With DFT (LDA), we obtain for high-temperature cubic Ni<sub>3</sub>Sn a density of states within about 0.2 eV of the Fermi level of 0.638 states/eV per atom and a mean Fermi velocity of 5.083 10⁵ m/s.

With DFT-PBE, we obtain for tantalum metal (Ta) [Im-3m] (at 20 GPa) a density of states within about 0.2 eV of the Fermi level of 1.228 states/eV per atom, a mean Fermi velocity of 6.549 10⁵ m/s, a Drude plasma energy (mean over directions) of 9.622 eV and a resistivity times mean free path, ρλ (mean over directions) of 3.935 10⁻¹⁶ Ω m². When Ta (Im-3m) at ambient pressure is measured, the plasma energy is 6.2 eV.

Calculations on D022 VNi<sub>3</sub> [I4/mmm] (at 3 GPa) with DFT (LDA) yield a density of states within about 0.2 eV of the Fermi level of 0.636 states/eV per atom and a mean Fermi velocity of 2.838 10⁵ m/s.

Calculations on TiNbGa<sub>2</sub> [Pmmm] with DFT-PBE yield a density of states within about 0.2 eV of the Fermi level of 0.537 states/eV per atom and a mean Fermi velocity of 4.534 10⁵ m/s.

With DFT-r2SCAN, we obtain for Co<sub>3</sub>Ni [P2/m] a density of states within about 0.2 eV of the Fermi level of 0.758 states/eV per atom, a spin polarisation near the Fermi level of -65.00 % and a largest spin moment on one atom of 1.841 μB.

Calculations on SnSi<sub>4</sub>C<sub>2</sub>Ge<sub>3</sub> [Cm] with DFT-PBE yield a density of states within about 0.2 eV of the Fermi level of 0.117 states/eV per atom.

With DFT-PBE, we obtain for AlSbO2Se2 [Cmmm] a density of states within about 0.2 eV of the Fermi level of 0.355 states/eV per atom.

Calculations on RuFe<sub>2</sub>Ni [P4/mmm] with DFT-PBE yield a density of states within about 0.2 eV of the Fermi level of 1.692 states/eV per atom, a mean Fermi velocity of 1.841 10⁵ m/s, a spin polarisation near the Fermi level of -24.49 % and a largest spin moment on one atom of 2.723 μB.

Calculations on La<sub>2</sub>FeAlO<sub>6</sub> [Fm-3m] with SCAN yield a density of states within about 0.2 eV of the Fermi level of 0.470 states/eV per atom, a spin polarisation near the Fermi level of -100 % and a largest spin moment on one atom of 0.851 μB.

Calculations on SnSi2 [I4/mmm] with DFT-r2SCAN yield a density of states within about 0.2 eV of the Fermi level of 0.450 states/eV per atom and a mean Fermi velocity of 12.37 10⁵ m/s.

With DFT (LDA), we obtain for LiPbBi [F-43m] a density of states within about 0.2 eV of the Fermi level of 0.260 states/eV per atom, a mean Fermi velocity of 5.245 10⁵ m/s, an elastic constant C11 of 34.77 GPa, an elastic constant C12 of 33.94 GPa and an elastic constant C44 of -7.76 GPa.

Calculations on bismuth monotelluride (BiTe) [Fm-3m] (+1% biaxial strain in the (110) plane) with TPSS yield a density of states within about 0.2 eV of the Fermi level of 0.837 states/eV per atom.